Q: What does LDA give for cubic hafnium oxide (remark: doubtful: it includes the strain energy of another functional's geometry)?
A: The energy relative to the Pca21 structure is 34.27 meV/atom.